At the r2SCAN+rVV10 level, monoclinic (P21/c) ZrO2 with Mg on 3.12% of the cation sites and compensating vacancies on 1.56% of the O sites (clamped to the polar phase's (001) plane at 0% biaxial strain, in its own lowest orientation, one quasi-random Zr31MgO63 cell) shows a β of 98.6 °, a V per cation of 34.78 Å^3 and an in-plane film stress, averaged over the two in-plane directions (tensile > 0) of -0.9 GPa.
According to r2SCAN+rVV10, P21/c HfO2 containing clusters of neighboring substitutional Ce atoms at an overall cation fraction of 12.5% (Hf28Ce4O64 cell at its equilibrium lattice parameters) has a β of 98.9 ° and a V per cation of 35.32 Å^3.
At the r2SCAN+rVV10 level, monoclinic HfO2, space group P21/c, with La on 3.12% and Nb on 3.12% of cation sites (zero external stress, random alloy modelled by one Hf30LaNbO64 SQS) shows a β of 99.0 ° and a V per cation of 34.50 Å^3.
At the r2SCAN+rVV10 level, Gd,Si-codoped m-ZrO2 (P21/c), 6.25% Gd and 3.12% Si per cation site, compensating V_O on 1.56% of O sites (zero external stress, random alloy modelled by one Zr29Gd2SiO63 SQS) shows a β of 99.2 ° and a V per cation of 35.57 Å^3.
According to r2SCAN+rVV10, Si-doped monoclinic Hf0.5Zr0.5O2 (P21/c) with 9.38% of cation sites substituted (zero external stress, random alloy modelled by one Zr15Hf14Si3O64 SQS) (remark: the monoclinic phase is strongly distorted) has a β of 98.3 ° and a V per cation of 34.17 Å^3.
According to r2SCAN+rVV10, monoclinic (P21/c) HfO2 with Cr on 18.8% of the cation sites and compensating vacancies on 4.69% of the O sites (stress-free, one quasi-random Hf26Cr6O61 cell) has a β of 98.7 °, a V per cation of 33.63 Å^3 and an overall spin moment of the cell obtained from a parallel-spin initial guess of 18 Bohr magnetons.
According to r2SCAN+rVV10, monoclinic (P21/c) ZrO2 with uncompensated vacancies on 1.56% of the O sites (clamped to the polar phase's (001) plane at 0% biaxial strain, in its own lowest orientation, Zr32O63 cell) has a β of 98.6 °, a V per cation of 34.72 Å^3 and an in-plane film stress, averaged over the two in-plane directions (tensile > 0) of -0.8 GPa.
At the r2SCAN+rVV10 level, P:Hf0.5Zr0.5O2, monoclinic P21/c, with P on 12.5% and compensating vacancies on 3.12% of the cation sites (zero external stress, random alloy modelled by one Zr14Hf13P4O64 SQS) shows a β of 97.1 ° and a V per cation of 34.31 Å^3.
At the r2SCAN+rVV10 level, P21/c ZrO2 with 6.25% of the cations replaced by Yb, charge-balanced by O vacancies at 1.56% site concentration (zero external stress, random alloy modelled by one Zr30Yb2O63 SQS) shows a β of 99.1 ° and a V per cation of 35.29 Å^3.
According to r2SCAN+rVV10, Hf0.5Zr0.5O2 in the monoclinic P21/c phase, Al substituting on 3.12% of cation sites and F on 1.56% of anion sites (zero external stress, random alloy modelled by one Zr16Hf15AlO63F SQS) has a β of 99.1 ° and a V per cation of 34.60 Å^3.
At the r2SCAN+rVV10 level, monoclinic (P21/c) Hf0.5Zr0.5O2 with Ce on 6.25% of the cation sites (clamped to the polar phase's (001) plane at +3% biaxial strain, in its own lowest orientation, one quasi-random Hf15Zr15Ce2O64 cell) shows a β of 99.3 °, a V per cation of 35.77 Å^3 and an in-plane film stress, averaged over the two in-plane directions (tensile > 0) of 3.8 GPa.
At the r2SCAN+rVV10 level, Y,Gd-codoped m-Hf0.5Zr0.5O2 (P21/c), 3.12% Y and 3.12% Gd per cation site, compensating V_O on 1.56% of O sites (zero external stress, random alloy modelled by one Hf15Zr15YGdO63 SQS) shows a β of 99.2 ° and a V per cation of 35.18 Å^3.
At the r2SCAN+rVV10 level, monoclinic (P21/c) ZrO2 with V on 12.5% of the cation sites and compensating vacancies on 3.12% of the cation sites (stress-free, one quasi-random Zr27V4O64 cell) shows a β of 97.9 ° and a V per cation of 34.78 Å^3.
At the r2SCAN+rVV10 level, monoclinic HfO2, space group P21/c, with Mg on 6.25% and Ta on 12.5% of cation sites (zero external stress, random alloy modelled by one Hf26Ta4Mg2O64 SQS) shows a β of 99.2 ° and a V per cation of 33.78 Å^3.
According to r2SCAN+rVV10, monoclinic (P21/c) ZrO2 with Si on 6.25% of the cation sites (clamped to the polar phase's (001) plane at -2% biaxial strain, in its own lowest orientation, one quasi-random Zr30Si2O64 cell) (remark: the monoclinic phase is strongly distorted) has a β of 100 °, a V per cation of 34.44 Å^3 and an in-plane film stress, averaged over the two in-plane directions (tensile > 0) of -5.5 GPa.
At the r2SCAN+rVV10 level, Ce-doped monoclinic ZrO2 (P21/c) with 3.12% of cation sites substituted (zero external stress, random alloy modelled by one Zr31CeO64 SQS) shows a β of 99.0 ° and a V per cation of 35.26 Å^3.
At the r2SCAN+rVV10 level, P21/c Hf0.5Zr0.5O2 with 6.25% of the cations replaced by Sc, charge-balanced by O vacancies at 1.56% site concentration (coherent with the (001) plane of the polar phase at -2% biaxial strain, in its own most stable orientation, one SQS supercell (Hf15Zr15Sc2O63)) shows a β of 98.0 °, a V per cation of 33.63 Å^3 and an in-plane film stress, averaged over the two in-plane directions (tensile > 0) of -9.7 GPa.
According to r2SCAN+rVV10, Si-doped monoclinic HfO2 (P21/c) with 6.25% of cation sites substituted (zero external stress, random alloy modelled by one Hf30Si2O64 SQS) has a β of 99.5 ° and a V per cation of 34.14 Å^3.
At the r2SCAN+rVV10 level, Y,Sc-codoped m-HfO2 (P21/c), 3.12% Y and 3.12% Sc per cation site, compensating V_O on 1.56% of O sites (zero external stress, random alloy modelled by one Hf30YScO63 SQS) shows a β of 99.2 ° and a V per cation of 34.42 Å^3.
At the r2SCAN+rVV10 level, monoclinic (P21/c) ZrO2 with Y on 12.5% of the cation sites and Nb on 12.5% of the cation sites (stress-free, one quasi-random Zr24Y4Nb4O64 cell) shows a β of 98.9 ° and a V per cation of 35.19 Å^3.
At the r2SCAN+rVV10 level, P21/c Hf0.5Zr0.5O2 with 6.25% of the cations replaced by Cr, charge-balanced by O vacancies at 1.56% site concentration (zero external stress, random alloy modelled by one Hf15Zr15Cr2O63 SQS) shows a β of 99.3 °, a V per cation of 34.50 Å^3 and an overall spin moment of the cell obtained from a parallel-spin initial guess of 6 Bohr magnetons.
According to r2SCAN+rVV10, Al,Gd-codoped m-ZrO2 (P21/c), 3.12% Al and 3.12% Gd per cation site, compensating V_O on 1.56% of O sites (zero external stress, random alloy modelled by one Zr30AlGdO63 SQS) has a β of 99.3 ° and a V per cation of 34.99 Å^3.
At the r2SCAN+rVV10 level, Y,Gd-codoped m-ZrO2 (P21/c), 6.25% Y and 6.25% Gd per cation site, compensating V_O on 3.12% of O sites (zero external stress, random alloy modelled by one Zr28Y2Gd2O62 SQS) shows a β of 98.8 ° and a V per cation of 35.78 Å^3.
At the r2SCAN+rVV10 level, monoclinic (P21/c) ZrO2 with La on 6.25% of the cation sites, Ga on 6.25% of the cation sites and compensating vacancies on 3.12% of the O sites (stress-free, one quasi-random Zr28La2Ga2O62 cell) shows a β of 97.8 ° and a V per cation of 35.31 Å^3.